| crystal | system | functional | remark | peak absorption cross section at the oxygen K edge (1st peak out of 3) [Mb] | oxygen K-edge photoabsorption cross section at peak 2 of 3 [Mb] | photoabsorption cross-section σ at the 3rd of 3 O K-edge peaks [Mb] |
|---|---|---|---|---|---|---|
| InGaZnO4 in the amorphous phase | O atom (neighbours Ga at 1.92 Å (which has 5 O), Zn at 1.97 Å (4 O), Zn at 2.06 Å (5 O), In at 2.18 Å (5 O)), quenched structure 8, no defects, broadening of 1 eV, energy axis shifted so the ZnO peak matches experiment | r2SCAN with a full core hole | not checked against measurements; a learned potential made the glass | 1.22 | 0.56 | 0.60 |